DFT results

[HSE06-D3(BJ)//r2SCAN+rVV10 with a ωB97M-V cluster correction] α-cristobalite SiO₂(101) surface with 4.9 NH₂ groups per nm², etch step (*O)2Si(OH)2 + H2O(g) → (*O)Si(OH)3 + *OH (H2O breaking the Si-O back bond; once the site has reacted with 1 H2O), A_cell = 1.63 nm² (remark: r2SCAN+rVV10 missed its lab check on barriers; the surface is metastable, as it has a lower form): Ea (from the adsorbed state) = 1.58 eV, ETS (relative to separated reactants) = 1.10 eV, reverse activation barrier = 0.98 eV
[HSE06-D3(BJ)//r2SCAN+rVV10] Ge(111), with one H on each top Ge atom, etch step (*Ge)SiH2(OH) → *GeH + SiH(OH)(g) (SiH(OH) leaving), 1.25 nm² cell (remark: r2SCAN+rVV10 missed its lab check on barriers; the products lie above the transition state; the saddle covers only part of the step): activation energy = 2.11 eV, overall activation energy (maximum energy rise from any state to any later state, desorption included) = 2.59 eV